DFT results

Mg on Si's site next to a vacancy of Si in 4H-SiC in P63mc (on the quasi-cubic site of Si and the quasi-cubic site of Si, net spin 1 μB at charge -1 and 2 μB at charge -2, in a metastable form at charge -2) was studied in HSE06 (remark: the same atoms are lower as another defect; may be a broken-symmetry spin state; the spin is unsure; the pair isn't bound at some charges; such energies were too low in their lab check), where its vertical emission energy if radiative (electron capture at charge -1) equals 1.07 eV, its vertical photoionization energy (electron release from charge -2) equals 1.91 eV, its vertical emission energy if radiative (hole capture at charge -2) equals 1.24 eV and its vertical photoionization energy (hole release from charge -1) equals 2.07 eV.

B on Ga's site next to Li on Ga's site in wurtzite GaN in P63mc (net spin 1 μB at charge +1 and 0 μB at charge 0, in a metastable form at charge +1) was studied in HISS (remark: the same atoms are lower as another defect; such values missed their lab check), where its vertical emission energy if radiative (electron capture at charge +1) equals 2.45 eV and its vertical photoionization energy (hole release from charge +1) equals 1.61 eV.

Within r2SCAN, the Sc_Hf–H_i complex in HfZrO4 (HZO) in Pc (total magnetic moment 0 μB for q = 0 and 1 μB for q = -1) (remark: one charge is never the lowest (negative U); one charge would lose its carrier to a band; the host also self-traps holes; such energies were too low in their lab check) is found to have a vertical emission energy if radiative (hole capture at charge -1) of 3.51 eV.

The Sn_Si–C_i complex in Si (silicon) (total magnetic moment 1 μB for q = +1 and 0 μB for q = 0) was studied in HISS (remark: such values missed their lab check), where its vertical emission energy if radiative (electron capture at charge +1) equals 0.78 eV, its vertical photoionization energy (electron release from charge 0) equals 1.05 eV, its vertical emission energy if radiative (hole capture at charge 0) equals 0.37 eV and its vertical photoionization energy (hole release from charge +1) equals 0.64 eV.

Within r2SCAN, F on O's site next to Ti on Hf's site in monoclinic HfO2 in P21/c (on the O site with 3 Hf neighbours at a mean 2.08 Å, net spin 0 μB at charge +1 and 1 μB at charge 0, in a metastable form at charge 0) (remark: such energies were too low in their lab check) is found to have a vertical emission energy if radiative (electron capture at charge +1) of 0.68 eV and a vertical photoionization energy (electron release from charge 0) of 2.61 eV.

Within HISS, the Li_Ga–V_O complex in β-gallium oxide (O site: 3-fold Ga coordination, mean distance 1.91 Å, Ga site: 6-fold O coordination, mean distance 2.00 Å, net moment 1 μB (q = -1) and 0 μB (q = -2), metastable geometry for q = -2) (remark: one charge is never the lowest (negative U); the host also self-traps holes; such values missed their lab check) is found to have a vertical emission energy if radiative (hole capture at charge -2) of 2.09 eV.

Within HSE06, Si on Al's site next to a vacancy of Al in wurtzite AlN in P63mc (net spin 1 μB at charge -1 and 0 μB at charge -2, in a metastable form at charge -1) (remark: such energies were too low in their lab check) is found to have a vertical emission energy if radiative (electron capture at charge -1) of 2.35 eV, a vertical photoionization energy (electron release from charge -2) of 3.88 eV, a vertical emission energy if radiative (hole capture at charge -2) of 1.71 eV and a vertical photoionization energy (hole release from charge -1) of 3.24 eV.

Within r2SCAN, the Sn_Ga–V_In complex in monoclinic InGaZnO4 (IGZO) in P2/m (ordered cation arrangement, at the In site with 6 O nearest neighbours, mean distance 2.19 Å, net magnetization 2 μB in charge state +2 and 1 μB in charge state +1) (remark: the same atoms are lower as another defect; one charge would lose its carrier to a band; such energies were too low in their lab check) is found to have a vertical emission energy if radiative (electron capture at charge +2) of 1.28 eV and a vertical photoionization energy (hole release from charge +2) of 0.51 eV.